DFT results

| Formula | Symmetry | System | Functional | Remark | Result |
|---|---|---|---|---|---|
| amorphous oxide with a metal composition of In:Ga:Zn = 2:1:2 | - | O atom (bonded to 2 In and 1 Ga; 2.91 Å from the defect) at interstitial H (charge -1; as a hydroxyl; nearest metals In at 2.6 Å, In at 2.7 Å, Ga at 2.7 Å, In at 2.8 Å and In at 3.0 Å) | HSE06 on r2SCAN geometries | such values missed their lab check; a learned potential made the glass; it may ionize in a larger cell; metals trap two of the electrons, and in HSE06 such forms are almost never as stable as charge +1; includes a lasting rearrangement of the glass | ¹⁷O quadrupole coupling constant (C_Q) 4.94 MHz |
| amorphous oxide with a metal composition of In:Ga:Zn = 3:2:1 | - | Ga atom (bonded to 4 O; 1.73 Å from the defect) at an O vacancy (charge +2; the missing O was bonded to 1 In and 2 Ga; nearest metals Ga at 1.7 Å, In at 2.3 Å, Ga at 2.9 Å, Ga at 3.0 Å and In at 3.5 Å) | HSE06 on r2SCAN geometries | such values missed their lab check; a learned potential made the glass | ⁷¹Ga quadrupolar coupling constant C_Q -9.1 MHz |
| an extra Nb atom in amorphous TiN | - | relaxed from the largest voids, mean over sites | r²SCAN | this method missed its lab check; a learned potential made the glass; the glass settled further at some sites; some hops don't start from their lowest state; single hops understate the barrier to diffusion | E$_{m}$ of the easiest single hop 2.36 eV; solution energy at the transition state of the lowest-barrier hop (bulk Nb reference) 2.72 eV |
| 1e⁻/1H⁺ reduction of [WO$_{2}$F$_{3}$(OH)]²⁻ to [WOF$_{3}$(OH)$_{2}$]²⁻ in water | - | - | ωB97M-V/SMD//B3LYP-D4 with 12 explicit outer waters | the method's mean absolute error on like measurements is 0.19 V | standard-state reduction potential referenced to SHE -0.60 V |
| iridium monosilicide | Pnma | suspended (101)-oriented film, 1.66 nm in thickness,, 24-atomic-layer slab, Ir-terminated on both sides, unrelaxed spacing of 0.21 Å to the subsurface Si layer | r²SCAN | this method missed its lab check on elements' work functions; magnetic here, unlike the bulk, perhaps spuriously | workfunction ϕ 4.64 eV |
| first transition state in the aqueous cleavage of the Si-N bond of SiF2-NH in the ring SiF2NH(SiH2NH)3 (a cluster model of silicon nitride) by H3PO4 | - | 3 further explicit waters, etchant at 1 mol/L, associative path; at this point: Si-O forms and H transfer | B3LYP-D4/C-PCM | - | Si–N(leaving group) distance 1.693 Å; absolute value of the imaginary frequency 127 1/cm; r(Si–O, forming) 2.358 Å; entering group–reaction centre–leaving group angle 79 deg |
| aqueous Ta-O scission with HF as the etching species (TaO(OH)$_{2}$-OTaO(OH)$_{2}$ cluster for Ta$_{2}$O$_{5}$) | - | 1 M etchant, 4 more waters treated explicitly, bond from the metal to the incoming group forms first | ωB97M-V/SMD//B3LYP-D4 | this method missed its lab check; the vibrations don't confirm a saddle; the metal has fewer neighbors than in many solids, so may react far more easily than its film; the metal may hold too few waters; ωB97M-V's barriers on metals are below measured ones; forms with a further bridge, which can be much lower, were left out | ΔE‡_elec(gas) contribution to ΔG‡ (25 °C) 136.5 kJ mol⁻¹; solvation part of ΔG$_{act}$ (continuum model, T = 25 °C) -71.8 kJ mol⁻¹; ΔZPE term of the free-energy barrier ΔG‡ at 25 °C 0.9 kJ mol⁻¹; thermal enthalpy contribution to the Gibbs free energy of activation at 25 °C -1.9 kJ mol⁻¹; −TΔ‡S (25 °C) 2.6 kJ mol⁻¹ |
| tin substituting for gallium near the interface of amorphous Al$_{2}$O$_{3}$ on amorphous InGa$_{3}$Zn$_{2}$O$_{8}$ | - | interface 1, depth 2.2 Å into a-InGa$_{3}$Zn$_{2}$O$_{8}$, 4 oxygen neighbors | r²SCAN | one site in one model; shallow levels aren't counted | stable charge state across the a-InGa$_{3}$Zn$_{2}$O$_{8}$ band gap 1 e |